DFT results

TiNbCuRuAl$_4$ (P$\bar{4}$m2) (m/n superlattice, m = 2, n = 2) was studied in revPBE, where its formation energy equals -0.30 eV per atom.